Calculated properties

crystal  theory  result
K2LiAlF6:Cr³⁺ at 8 GPa  Ours   and PySCF (periodic CASCI)  ²E_g energy level 1.932 eV; ⁴T_2 vertical excitation energy 2.029 eV; Stokes shift of the ⁴T_2 band 0.351 eV; energy of the emitted photon 1.678 eV
Cr(III)-doped Rb₂NaAlF₆ pressurized to 2 GPa  embedded-cluster CASCI(3,5) on r²SCAN orbitals  ²E_g energy level 1.967 eV; ⁴T_2 vertical excitation energy 1.805 eV; energy of the emitted photon 1.484 eV
Cr³⁺ in Cs₂LiInF₆  Ours   and PySCF (periodic CASCI)  ²E_g energy level 1.938 eV; ⁴T_2 vertical excitation energy 1.860 eV; energy of the emitted photon 1.286 eV
Cs2NaInCl6:Cr³⁺ at 5 GPa  Ours   and PySCF (periodic CASCI)  ²E_g energy level 1.652 eV; Stokes shift of the ⁴T_2 band 0.326 eV; energy of the emitted photon 1.198 eV
Cr³⁺ in Rb₂LiGaF₆  Ours   and PySCF (periodic CASCI)  ²E_g energy level 1.939 eV; Stokes shift of the ⁴T_2 band 0.437 eV; energy of the emitted photon 1.371 eV
Cr(III)-doped Rb₂NaGaF₆ pressurized to 3 GPa  embedded-cluster CASCI(3,5) on r²SCAN orbitals  ²E_g energy level 1.967 eV; ⁴T_2 vertical excitation energy 1.780 eV; energy of the emitted photon 1.452 eV
Cr³⁺ in K₂NaAlF₆  embedded-cluster CASCI(3,5) on r²SCAN orbitals  ²E_g energy level 1.964 eV; ⁴T_2 vertical excitation energy 1.860 eV; energy of the emitted photon 1.545 eV
Mn⁴⁺ in K₂SiF₆ compressed to 2 GPa  Ours   and PySCF (periodic CASCI)  ²E_g energy level 1.822 eV; Stokes shift of the ⁴T_2 band 0.418 eV; energy of the emitted photon 1.822 eV
Cr(III)-doped Cs₂KAlCl₆ pressurized to 8 GPa  embedded-cluster CASCI(3,5) on r²SCAN orbitals  ²E_g energy level 1.685 eV; Stokes shift of the ⁴T_2 band 0.278 eV; energy of the emitted photon 1.505 eV